Simulation summary

## L12 Pd3V, (111) surface plane, thickness t = 11.1 Å
BEEF-vdW results
work function: 5.0 eV

## Ir3S2Te4 [C2/m, no. 12]
HSE results
density of states within about 0.4 eV of the Fermi level: 0.148 states/eV per atom

## BiHf2Pt9 [P4/mmm, no. 123], neutral Hf vacancy, pure-element reservoirs, 24-atom supercell
r2SCAN+SOC results
remark: doubtful: it includes the strain energy of another functional's geometry
formation energy: 4.7 eV

## ordered WSe0.5Te1.5, As substitutional on Te (site 1 of 3) in a sheet, sublattice concentration 1/18
r²SCAN results
calculated widest gap near the Fermi level: 1.151 eV
calculated gap between filled and empty levels: 0.000 eV

## C5Ta3Ti2 [R-3m, no. 166]
r2SCAN+SOC results
remark: doubtful: it includes the strain energy of another functional's geometry
formation energy: -0.9 eV per atom

## BMn [I41/amd, no. 141]
SCAN+rVV10 results
calculated band gap: 0.0 eV
experiment: BMn (Pnma): band gap = 0 eV (a metal, no gap)

## C2CrMo [P63/mmc, no. 194], vanadium substitutional on Cr, sublattice concentration 1/8
GGA-PBEsol results
lattice constant a: 2.821 Å
lattice constant c: 10.80 Å
mean distance from the doped site to its 6 nearest neighbours: 2.092 Å
change in volume per atom: 0.568 %

## InAl7P3As5 [Cm], neutral As vacancy (site 3 of 5), 48-atom cell, from the pure elements
HSE results
remark: doubtful: it includes the strain energy of another functional's geometry
formation energy: 4.7 eV